First-principles data

An electron trapped by its own lattice distortion in ordered GeTe₀.₈₇₅Se₀.₁₂₅ [#160] was studied in r²SCAN+rVV10 (remark: no self-trapped carrier was found), where its self-trapping energy E_ST equals 0.00 eV.

A lanthanum substitutional on mercury in BeHgSe₂ [#122] (in the growth that favours it most) was studied in r²SCAN with HSE06 band edges (remark: further charges may be stable), where its formation energy with the Fermi level at midgap equals 1.52 eV.

Within r2SCAN meta-GGA, a (100)-oriented Ni₂MnMg₃ surface [#227] (half a layer of Mn termination above 2 Ni) is found to have a Mn surface-atom displacement along the outward normal, referenced to the slab center of 0.05 Å.

Within r²SCAN+rVV10, CrSeS [P21/m] is found to have a cell volume per atom of 18.8 Å³/atom.

Within r2SCAN meta-GGA, a (101̄)-oriented RuMgCa₂O₆ surface [#14] (O termination above O) is found to have a vacuum work function of 5.52 eV.

Within r2SCAN meta-GGA, a (131)-oriented NiFe₂ surface [#63] (NiFe2 termination above NiFe2) is found to have an isotropic surface stress f (tensile positive) of 2.0 N/m.

Within HSE06 hybrid DFT, a vacancy on the scandium sublattice in half-Heusler PdScSb is found to have a (-/0) level relative to the valence band maximum of 0.02 eV, a (-/0) level's depth below the conduction band minimum of 0.45 eV, a (2-/-) level relative to the valence band maximum of 0.08 eV, a (2-/-) level's depth below the conduction band minimum of 0.39 eV, a (3-/2-) level relative to the valence band maximum of 0.18 eV and a (3-/2-) level's depth below the conduction band minimum of 0.29 eV.

a (211)-oriented Sc₅Cu₅O₁₃ surface [#1] (O termination above 2 O, from the bulk band edges) was studied in HSE06 hybrid DFT, where its valence band maximum below the vacuum level equals 5.85 eV.

Within r²SCAN+rVV10 with HSE06 band edges, an antimony-on-aluminum antisite defect in ordered In₀.₂Al₀.₈Sb [#44] (site 4d at 0 0.2 0.0) (remark: further charges may be stable) is found to have a number of unpaired electrons in the +2 charge state of 0.00, a number of unpaired electrons in the +1 charge state of 1 and a number of unpaired electrons in the 0 charge state of 0.00.

The (103) surface of SrZnBi2 [I4/mmm] (ending in Bi over Sr) was studied in r²SCAN+rVV10, where its vacuum work function equals 3.62 eV.

Within r²SCAN+rVV10 with HSE06 band edges, a nitrogen substitutional on selenium in ZnCd₂MgSe₄ [#82] is found to have a (-/0) level relative to the valence band maximum of 0.36 eV and a (-/0) level's depth below the conduction band minimum of 1.86 eV.

A complex of a zinc substitutional on gallium and a beryllium substitutional on gallium in beta-Ga₂O₃ was studied in r2SCAN meta-GGA, where its relative energy of the most stable configuration found at 4.47 Å separation (q = -2, closest pair set to zero) equals -0.05 eV.

Within r2SCAN meta-GGA, the (110) surface of LiWSbO6 [Pbcn] (ending in LiO over O) is found to have an O surface-atom displacement along the outward normal, referenced to the slab center of -0.19 Å and a Li surface-atom displacement along the outward normal, referenced to the slab center of -0.45 Å.

a (001)-oriented ZrBaN₂ surface [#129] (Ba termination above N, from the bulk band edges) was studied in r2SCAN meta-GGA, where its valence band maximum below the vacuum level equals 2.19 eV.

Within r2SCAN meta-GGA, a (001)-oriented ZrScCuS₄ surface [#74] (half a layer of Cu termination above Sc₂S₄ and, on the other side, half a layer of Cu termination above Zr₂S₄) is found to have a mean specific surface energy of 0.68 J/m^2 and a directionally averaged mean tensile surface stress f of 0.0 N/m.

a (011̄8)-oriented ordered Mg₀.₅Zn₀.₅Te surface [#160] (MgZnTe₂ termination above MgZnTe₂) was studied in r²SCAN+rVV10, where its mean specific surface energy equals 0.43 J/m^2 and its directionally averaged mean tensile surface stress f equals 0.3 N/m.

Within r2SCAN meta-GGA, dilute-limit Al incorporation in Sn₂Ti₆O [#164] (remark: it replaces Sn; with a chemical potential of -1.06 eV for the replaced atom) is found to have a heat of solution with respect to the pure elemental solute of -0.93 eV.

Within r2SCAN meta-GGA, Al on Hf's site next to Sc on Hf's site in HfO2 [Pca21] (remark: the host may rearrange around Al_Hf–Sc_Hf(0)) is found to have a (2-/0) level relative to the valence band maximum of 0.68 eV.

Within r²SCAN+rVV10, a (121)-oriented C₁₀H₁₂Br₁₀S₈ surface [#2] (H termination above H and C₃H₂S₄Br₄, from the bulk band edges) is found to have an electron affinity of 4.25 eV.

Within HSE06 hybrid DFT, a (110)-oriented Be₂GeSiN₄ surface [#82] (BeSiN₂ termination above BeGeN₂, from the bulk band edges) is found to have a valence band maximum below the vacuum level of 7.47 eV.

The (001) surface of LaNiSn2 [Cmcm] (ending in LaNiSn2 over LaNiSn2) was studied in r2SCAN meta-GGA, where its isotropic surface stress f (tensile positive) equals 2.1 N/m.

La on Ba's site in Ba3SnTeS4 [Cmcm] (site 4c at 0 0.05 0.25) was studied in r²SCAN+rVV10 with HSE06 band edges, where its free-to-bound emission linewidth at room temperature (hole capture in charge state -1) equals 0.48 eV.

A terbium substitutional on strontium in antiperovskite BiSr₃N was studied in HSE06 hybrid DFT (remark: 4f levels left out), where its (0/+) level relative to the valence band maximum equals 0.92 eV and its (0/+) level's depth below the conduction band minimum equals 0.00 eV.

a (001)-oriented ZrS surface [#109] (S termination above Zr) was studied in r2SCAN meta-GGA, where its vacuum work function equals 4.43 eV.